First-principles data

Q: What does DFT (r2SCAN) give for a Pb-on-Al substitution in L12 yttrium trialuminide (space group Pm-3m) (1-in-24 replacement)?
A: The average DOS within approximately ±0.4 eV of the Fermi level is 0.310 states/eV per atom.

Q: What does PET-OMat-S (machine-learned potential) give for a (010) slab of GeMoSi3W (space group Amm2) (slab thickness = 9.1 Å)?
A: The surface energy is 1.8 J m-2.

Q: What does DFT (PBEsol) give for hcp Ru (space group P63/mmc)?
A: The lattice constant a is 2.692 Å and the c is 4.245 Å.
Measurements on it find a = 2.704, c = 4.279 Å (293 K, graphical extrapolation from 303 K, X-ray diffraction).

Q: What does WC give for WC-type VN (space group P-6m2) (remark: doubtful: it includes the strain energy of another functional's geometry)?
A: The enthalpy of formation is -1.6 eV per atom.
Measurements on VN (Fm-3m) find a formation enthalpy of -52 kcal/mol (298 K).